1. GaAl₃P₄ (gallium aluminum phosphide) [P4̄3m], F interstitial, an ordered alloy: r2SCAN meta-GGA QTAIM charge of the F atom with the defect in the +1 charge state -0.91 e, QTAIM charge of the F atom with the defect in the -1 charge state -0.98 e